Computed values

| Compound | Symmetry | System | Theory | Remark | Result |
|---|---|---|---|---|---|
| bare, unpassivated amorphous InGaZnO₄ | - | N atom (bonded to 2 C and Si, and to In of the surface) of intact adsorbed SiH3(NiPr2), adsorbate coverage of 0.86 per nm² | r²SCAN ΔSCF on r²SCAN+rVV10 geometries | its lab check passed, but had no case like this; one small patch, and a learned potential made the glass; partly dissociated, with a bond stretched by over 18%; at best metastable, as a reacted form is lower; a bond of the surface opens | N 1s core-level binding energy (CLBE, from the surface's pre-adsorption vacuum level, aligned to one measured peak) 404.62 eV |
| a-SiO₂ (4.1 OH/nm²) | - | MoO2Br2 adsorbed on a full inhibitor layer of bis(dimethylamino)dimethylsilane (bound by SiMe2(NMe2)2 + H* → SiC4H12N* + C2H7N; 2.1 per nm²), less one molecule per cell,, cell footprint 1.45 nm² | transition-state theory on optB88-vdW//r²SCAN+rVV10 | not checked against measurements; one patch of a glass that a learned potential made; the reference layer relaxed to a lower form; the slab has a lower form; with estimated vibrations | activation energy for molecular desorption from the Arrhenius equation at 400 °C 0.76 eV; log10[k_des,mol (s⁻¹)] at 250 °C 10.5; log10[k_des,mol (s⁻¹)] at 400 °C 12.2; log10[k_des,mol (s⁻¹)] at 550 °C 13.2 |
| amorphous In-Zn oxide (In:Zn = 1:3) | - | Zn atom (neighbours O at 1.91, 1.94, 1.96 and 1.98 Å; nearest metal Zn at 2.91 Å; 2.41 Å from the defect) at interstitial H (charge +1; as a hydroxyl; nearest metals Zn at 2.4 Å, Zn at 2.4 Å, Zn at 2.5 Å, Zn at 2.9 Å and Zn at 2.9 Å) | r²SCAN ΔSCF | not checked against measurements; a learned potential made the glass; without the cell's charged background, about 0.2 eV higher per unit of positive charge | Zn 2p core-level binding energy shift relative to the Zn average in the defect-free film 0.11 eV |
| InP | #216 | (111) coherent twin boundary, rotation twin, n = 10×10²⁰ cm⁻³ | LDA on r²SCAN geometries | not checked against measurements | planar fault energy 9.2 mJ/m² |
| β-Si₃N₄ (0001) facet functionalized with NH₂ at 6.0/nm² and NH at 6.0/nm² | - | surface N atom (bonded to 3 H and Si; donating an H bond to N, donating an H bond to O; level with the adsorbate-free surface's top heavy atom) beside reacted hexafluoroacetylacetone (enol) (split into C5HF6O2 (with no bond to the surface) and H (on N)), adsorbate coverage of 0.67 per nm² | r²SCAN on r²SCAN+rVV10 geometries | other products may be lower | Bader atomic charge q(N) in the electronic ground state -1.55 e; atoms-in-molecules (AIM) charge on N with the core vacancy present and its charge counted -1.45 e |
| a-HfO₂ (6.7 OH/nm²) | - | reaction O-H* + HfCp(NMe2)3 → O-Hf(C5H5)(NMe2)2* + HNMe2 (HfCp(NMe2)3 = (cyclopentadienyl)tris(dimethylamido)hafnium) at a full inhibitor layer of 2,2,6,6-tetramethyl-3,5-heptanedione (enol) (bound by Hthd + OH* → C11H19O2* + H2O; 1.7 per nm²), less one molecule per cell,, cell footprint 1.19 nm² | r²SCAN+rVV10 | one patch of a glass that a learned potential made | transition-state H–N distance (reacting atoms) 1.92 Å; transition-state Hf–O distance (reacting atoms) 2.37 Å; transition-state O–H distance (reacting atoms) 0.98 Å; transition-state Hf–N distance (reacting atoms) 2.17 Å |
| otherwise H-covered Ge0.875Sn0.125(001)-2×1, strained to the lattice of Ge (−1.9%) | - | reaction Ge2H6(g) → GeH3* + GeH3* (dissociative adsorption) at the two atoms of one dimer (bare Ge and bare Ge), 2.56 nm² cell | transition-state theory on r²SCAN+rVV10 | this method missed its lab check on barriers; one random arrangement of the alloy | log rate (base 10, s⁻¹ per free site) with the gas at 1 Torr as the initial state, at 300 °C 0.1; log rate (base 10, s⁻¹ per free site) with the gas at 1 Torr as the initial state, at 400 °C 0.3; log rate (base 10, s⁻¹ per free site) with the gas at 1 Torr as the initial state, at 500 °C 0.4; log10 k (s⁻¹) for barrier crossing from the adsorbed state, 300 °C 6.8; log10 k (s⁻¹) for barrier crossing from the adsorbed state, 400 °C 7.6; log10 k (s⁻¹) for barrier crossing from the adsorbed state, 500 °C 8.2 |
| Mo₂N | #141 | substitutional Ni impurity at the N site (Ni_N) | DFT (r2SCAN) | - | net Bader charge of nickel -0.85 e; Ni magnetic moment 0.0 μB; defect relaxation volume 10.2 Å^3; nearest Ni–Mo separation 2.20 Å; nearest Ni–N separation 2.82 Å |
| a parallel bilayer of WS2 in AbA BcB stacking | - | at -1% biaxial strain, sites lettered from the bottom, anions in capitals | rev-vdW-DF2 | not checked against measurements | calculated E_g 1.48 eV |
| the reaction Ru(EtCp)(dmpd)* → Ru(EtCp)* + dmpd* on Ru(10-11) | - | dmpd: 2,4-dimethylpentadienyl | harmonic transition-state theory on RPBE//rev-vdW-DF2 | the path may rise further; only an estimate, as no saddle converged; the reactant is unbound in this method, so this means little | log10 k_f(200 °C) in s⁻¹ 7.7; log10 k_f(300 °C) in s⁻¹ 8.7; log10 k_f(400 °C) in s⁻¹ 9.3 |
| clean TiN (100) facet | - | reaction MoO2Cl2 → MoO2Cl2* (between the inhibitors) at a full inhibitor layer of benzotriazole (bound by benzotriazole → C6H4N3* + ½ H2; 5.0 per nm²), less one molecule per cell,, supercell area 1.78 nm², p_gas = 10 Pa | transition-state theory on r²SCAN+rVV10 | not checked against measurements; from a constrained structure, not a true saddle; its electronic state is in doubt; the top may be a constrained point on the way into the layer; with estimated vibrations | log10 of the site-normalized net reaction rate in s⁻¹ at 250 °C, with competing channels neglected -8.0; log10 of the site-normalized net reaction rate in s⁻¹ at 400 °C, with competing channels neglected -6.6; log10 of the site-normalized net reaction rate in s⁻¹ at 550 °C, with competing channels neglected -5.7 |
| SiH(SiH₃)F–SiH₃ in aqueous solution | - | reactant state, dash marks the bond to be attacked | B3LYP-D4/C-PCM | - | Si–Si(leaving group) distance 2.352 Å |
| F_i in a-In-Ga-Zn-O (In:Ga:Zn = 2:3:1) | - | charge state -1, fluoride ion, bond lengths F–Zn 1.99 Å and F–In 2.22 Å | DFT (r2SCAN) | a learned potential made the glass | highest harmonic vibrational frequency of the defect atoms (host fixed) 354 cm-1; Bader charge on that F atom -0.79 e |
| reaction CH₂CCCH₂CHC* + O* → CH₂CCCHCHC* + OH* on the Ir(211) surface | - | - | rev-vdW-DF2 | - | r(C···H) of the scissile bond in the transition structure 1.39 Å; r(H···O) of the newly forming bond in the transition structure 1.25 Å; magnitude of the imaginary vibrational wavenumber at the saddle point, slab kept rigid 1415 cm-1; net Bader charge of the adsorbate at the transition state -1.25 e; ZPE correction to the forward barrier -0.15 eV |
| a-Al₂O₃ (7.2 OH/nm²) | - | reaction [C8H17S]* + Mo(CO)6 → [C8H17S]Mo(CO)5* + CO at a full inhibitor layer of 1-octanethiol (bound by OctSH + OH* → C8H17S* + H2O; 4.5 per nm²), cell footprint 1.11 nm² | optB88-vdW//r²SCAN+rVV10 | not checked against measurements; one patch of a glass that a learned potential made; the slab has a lower form | reaction energy from the separated reactants to the adsorbed products 2.06 eV |
| gas-phase reaction WO2HF → WO2 + HF | - | - | CCSD(T)//PBE0-D3(BJ) | not checked against measurements; the saddle lies below the separated products | enthalpy of activation, ΔH‡, at T = 298 K for one step 314.9 kJ mol⁻¹ |